Computed values

compound; case; functional; remark; minimum O–host separation [Å]; Nc of O
added oxygen atom in amorphous Ru₅₀Zr₅₀; energetically preferred site, mean of the cells; r2SCAN; "a most stable site has a host atom moved to another place, and a lower one may have been missed; a learned potential made the glass"; 2.12; 5